Simulation summary

Compound; Case; Theory; Distance from the Pb atom to its nearest neighbour, Si (charge +1) [Å]; Displacement of the Pb atom from the lattice site (charge +1) [Å]; Distance from the Pb atom to its nearest neighbour, Si (charge 0) [Å]; Displacement of the Pb atom from the lattice site (charge 0) [Å]
3C-carborundum; substitutional Pb impurity at the C site (Pb_{C}); r²SCAN; 2.30; 0.06; 2.32; 0.00